First-principles data

With HLE17, we obtain for Fe1 Ir1 Ni1 V1 (Pmmm) ((001) in-plane biaxial strain of +0.5%) (remark: doubtful) a magnetization M of 0.3 μB/atom.

Calculations on Ba1 Ni1 O8 Te2 (R-3) with DFT-PBEsol yield a magnetization M of 0.2 μB/atom.

Calculations on CrPt4Ni3 (I4/mmm) (-2.4% uniaxial strain along [001]) with DFT-HSE06 yield a magnetization M of 0.9 μB/atom.

With DFT-PBEsol, we obtain for Co1 Ir3 Ru2 (Amm2) a magnetization M of 0.1 μB/atom.

With HSE03, we obtain for Sc3Cu4 (I4/mmm) a magnetization M of 0.1 μB/atom.

With DFT-PBEsol, we obtain for Bi2 Co1 Fe1 O8 (Cmmm) (at p = 3 GPa) a magnetization M of 0.2 μB/atom.

With DFT-r2SCAN, we obtain for CuFe5Se8 (F-43m) (remark: doubtful: the cell isn't fully relaxed) a magnetization M of 1.1 μB/atom.

With optPBE-vdW, we obtain for FeMn2Pt3 (P3m1) (remark: not the ground state) a magnetization M of 1.8 μB/atom.

Calculations on In1 Ni4 (Imma) with DFT-HSE06 yield a magnetization M of 0.5 μB/atom.

With DFT (LDA), we obtain for Ag1 Al3 Fe2 (P4/mmm) a magnetization M of 0.1 μB/atom.

Calculations on Br4 Cr1 Li2 (C2/m) ((010) in-plane biaxial strain of -0.8%) with vdW-DF-C09 yield a magnetization M of 0.0 μB/atom.

Calculations on Mn4 Pt3 (R3) (at p = 5 GPa) with DFT-PBEsol (remark: not the ground state; doubtful: the cells may be in different spin or electronic states, so their differences needn't come from the stated change) yield a magnetization M of 0.9 μB/atom.

Calculations on CrNiF6 (R-3) (-2% biaxial strain in the (0001) plane) with DFT-PBEsol yield a magnetization M of 0.0 μB/atom.

Calculations on La2 Ni1 O6 Ti1 (R-3) with DFT-PBEsol yield a magnetization M of 0.2 μB/atom.

With r²SCAN+rVV10, we obtain for Fe1 P1 Se4 (C2/m) a magnetization M of 0.2 μB/atom.

Calculations on Ag2 Cr2 S6 Sn1 (C2/c) with DFT-HSE06 yield a magnetization M of 0.5 μB/atom.

With DFT-r2SCAN, we obtain for Al1 Fe1 U1 (P-62m) (remark: doubtful) a magnetization M of 0.2 μB/atom.

Calculations on Co5 Fe2 Ni3 (Amm2) (in the unit cell of Co5Ni3Pt2) with DFT-PBEsol yield a magnetization M of 1.5 μB/atom.

Calculations on D019 WCo3 ((0001) in-plane biaxial strain of -2.4%) with DFT-HSE06 yield a magnetization M of 0.6 μB/atom.

Calculations on Mn6 S1 Te5 (R3) with DFT (LDA) yield a magnetization M of 0.0 μB/atom.

With HSE12, we obtain for CaLaCo4As4 (P4/mmm) a magnetization M of 0.8 μB/atom.

Calculations on Ag1 Co1 O6 Y2 (R-3) (in the unit cell of Y2CoCuO6) with DFT-PBEsol yield a magnetization M of 0.2 μB/atom.

Calculations on Ge1 Mn1 Zr1 (I4/mmm) ([001] axis strained uniaxially by +2.25%) with DFT (LDA) yield a magnetization M of 0.5 μB/atom.

Calculations on RuF2I2 (Cmmm) with DFT-r2SCAN yield a magnetization M of 0.0 μB/atom.